Simulation summary

We ran r2SCAN+rVV10 on a 4-atom Fe cluster on TiN(111), with a full layer of NH in the places of the next N (remark: an idealized termination; this method missed its lab check; reactions weren't searched for, so a lower one may exist) and found that its energy difference E(surface bonds broken) − E(lowest intact form) is -1.26 eV.
We ran r2SCAN+rVV10 on Co_5 on β-Si3N4(10-10) (4.5 NH2 nm⁻² and 4.5 NH nm⁻²) (remark: this method missed its lab check; reactions weren't searched for, so a lower one may exist) and found that its energy difference E(surface bonds broken) − E(lowest intact form) is -0.05 eV.
We ran r2SCAN+rVV10 on Mo_3 cluster supported on a MoTe2 monolayer (remark: this method missed its lab check; reactions weren't searched for, so a lower one may exist) and found that its energy difference E(surface bonds broken) − E(lowest intact form) is -7.99 eV.
When a cluster of 6 Mn atoms on the bare InP(110) surface is calculated with r2SCAN+rVV10 (remark: this method missed its lab check; reactions weren't searched for, so a lower one may exist), the energy difference E(surface bonds broken) − E(lowest intact form) is -1.59 eV.
We ran r2SCAN+rVV10 on a 6-atom Mn cluster on CH3-terminated Si(111), with one CH3 per top-layer Si atom (remark: this method missed its lab check; reactions weren't searched for, so a lower one may exist) and found that its energy difference E(surface bonds broken) − E(lowest intact form) is -4.34 eV.
When a 2-atom Re cluster on monolayer 1T-HfS2 is calculated with r2SCAN+rVV10 (remark: this method missed its lab check; reactions weren't searched for, so a lower one may exist), the energy difference E(surface bonds broken) − E(lowest intact form) is -2.32 eV.